Calculated properties

* Si(100)-(2×1), with one NH2 and one H on each dimer, and every NH2 on the same side of the row, reaction Si-H* + Hf(NEtMe)4 → Si-Hf(NEtMe)3* + HNEtMe (Hf(NEtMe)4 = tetrakis(ethylmethylamido)hafnium), 1.18 nm² cell: r²SCAN+rVV10 d(Hf–Si) of the new bond in the product 2.80 Å